TASK gives MoLi3O3F3 (R3, rhombohedral) (at 4.5 GPa) a calculated band gap of 5.03 eV.

DFT-PBEsol predicts that Ag2RbFrTe2 (P-3m1, trigonal) has a mean electron effective mass of 0.06 m_e.

DFT-PBEsol predicts that MgLa2YN (P4/mmm) has an elastic constant C33 of 54.05 GPa, an elastic constant C44 of 39.86 GPa, a Poisson's ratio (Hill average) of 0.265, a longitudinal speed of sound in a polycrystal of 4.081 km/s, a transverse speed of sound in a polycrystal of 2.307 km/s and an elastic Debye temperature of 264.4 K.

DFT-PBEsol gives SnRhSr (P4/nmm, tetragonal) an elastic constant C33 of 68.23 GPa, an elastic constant C44 of 23.42 GPa, a Poisson's ratio (Hill average) of 0.270, a longitudinal speed of sound in a polycrystal of 3.637 km/s, a transverse speed of sound in a polycrystal of 2.041 km/s and an elastic Debye temperature of 231.3 K.

MACE-MPA-0 (machine-learned potential) predicts that Ta2WAl9 (Fmmm) has a lowest optical phonon at the zone centre (negative if imaginary) of 70.86 cm⁻¹.

optB86b-vdW gives HgMg3Se4 (P-43m) a mean electron effective mass of 0.14 m_e.

DFT-r2SCAN gives Al2GaIn3P2As4 (P1, triclinic) a density of 4.668 g/cm³, a mean distance to the nearest neighbour of 2.444 Å, a lattice constant a of 7.112 Å, a lattice constant b of 7.119 Å, a lattice constant c of 7.128 Å and a mean distance from Ga to its 4 nearest neighbours of 2.450 Å.

SCAN gives Cu2ScMg (P4/mmm, tetragonal) (remark: doubtful: it includes the strain energy of another functional's geometry) a formation energy of -0.25 eV/atom.

PBE0-1/3 gives ZnCd3Te4 (Amm2, orthorhombic) (uniaxially strained by +1.5% along [100]) a volume of 33.5 Å³/atom.

WC predicts that zinc-blende aluminum phosphide has a volume of 20.6 Å³/atom.

DFT-PBEsol gives Al3PAsSb (P3m1, trigonal) a transverse speed of sound in a polycrystal of 3.201 km/s and an elastic Debye temperature of 367.6 K.

DFT-PBEsol predicts that OsMn5V4 (Cmmm, orthorhombic) has a bulk modulus of 263 GPa.

DFT-HSE06 gives Al2AsSb (R3m, rhombohedral) (uniaxially strained by -0.5% along [11-20]) a calculated smallest direct gap of 1.130 eV.

optB88-vdW predicts that Ni2ReTi3 (P4/mmm, tetragonal) has a density of states within about 0.4 eV of the Fermi level of 1.039 states/eV per atom.

DFT-HSE06 predicts that SnTi2 (I4/mmm, tetragonal) (strained +2.4% in shear between [001] and [100]) (remark: without LO-TO splitting) has a highest zone-center phonon frequency of 284 cm-1.

HISS predicts that SrBaNa2As2 (P-4m2, tetragonal) has a bulk modulus of 30 GPa.

DFT-r2SCAN gives LaRu2GeP (I4mm) (on the lattice of SrRu2GeP) a resistivity times mean free path, ρλ (along c) of 11.61 10⁻¹⁶ Ω m².

DFT-r2SCAN predicts that CoRuHfSi (F-43m, cubic) has a density of states within about 0.2 eV of the Fermi level of 0.295 states/eV per atom, a mean Fermi velocity of 4.207 10⁵ m/s, a spin polarisation near the Fermi level of 99.92 %, a largest spin moment on one atom of 1.109 μB, a Drude plasma energy (mean over directions) of 3.184 eV and a resistivity times mean free path, ρλ (mean over directions) of 22.00 10⁻¹⁶ Ω m².

MACE-MPA-0 (machine-learned potential) gives In2Au3Ti (P4/mmm, tetragonal) a formation energy of -0.23 eV/atom.

DFT-PBEsol predicts that Ti3NbC2Si2 (Pmm2, orthorhombic) has a density of states within about 0.2 eV of the Fermi level of 0.660 states/eV per atom.

DFT-r2SCAN gives L12 titanium trialuminide a volume of 15.5 Å³/atom.

DFT-PBEsol gives InP2O4Br (P4/mmm, tetragonal) a density of states within about 0.2 eV of the Fermi level of 0.124 states/eV per atom.

DFT-PBEsol predicts that Al5GaN5P (P3m1, trigonal) has a density of states within about 0.4 eV of the Fermi level of 0.086 states/eV per atom.

DFT-r2SCAN gives Ni2Zr2Ca (I4/mmm, tetragonal) a lowest optical phonon at the zone centre (negative if imaginary) of 115.0 cm⁻¹.

DFT-r2SCAN gives Zn6Au2CuNb3 (Cmmm, orthorhombic) a lowest optical phonon at the zone centre (negative if imaginary) of 50.65 cm⁻¹.

PET-OMAD-S (machine-learned potential) predicts that Ba4MgTe5 (R-3m) has a formation energy of -1.53 eV/atom.

BEEF-vdW gives Al3GaNb2 (R-3m, rhombohedral) a volume of 15.8 Å³/atom.

PET-MAD-S 1.6 (machine-learned potential) gives Al2ZnCuLa (I-4m2, tetragonal) a bulk modulus of 84 GPa.

vdW-DF-cx gives InAl5P3Bi3 (P3m1, trigonal) a volume of 27.2 Å³/atom.

OFR2 predicts that RhPtMnHf (F-43m, cubic) has a formation energy of -0.70 eV/atom.

DFT-HSE06 predicts that W3Rh (Fm-3m) has a bulk modulus of 308 GPa.

PET-MAD-S 1.6 (machine-learned potential) predicts that Pt2MgBaSi (I-4m2, tetragonal) has an elastic constant C44 of 39.49 GPa, a Poisson's ratio (Hill average) of 0.330, a longitudinal speed of sound in a polycrystal of 3.693 km/s, a transverse speed of sound in a polycrystal of 1.859 km/s and an elastic Debye temperature of 224.8 K.